DFT-LDA gives CsCdI2Br (Pmmm) (+1.2% uniaxial strain along [010]) a lowest optical phonon at the zone centre (negative if imaginary) of 18.60 cm⁻¹. PBE+D3(BJ) gives PbCaF₄ (R3̄m) a lowest optical phonon at the zone centre (negative if imaginary) of 86.09 cm⁻¹. GGA-PBEsol predicts that SnGe8Si (Cm) has a lowest optical phonon at the zone centre (negative if imaginary) of 49.57 cm⁻¹. MACE-MPA-0 (machine-learned potential) gives rhombohedral Sb (R3̄m) (+2% biaxial strain in (0001), no Poisson relaxation) a lowest optical phonon at the zone centre (negative if imaginary) of 119.3 cm⁻¹.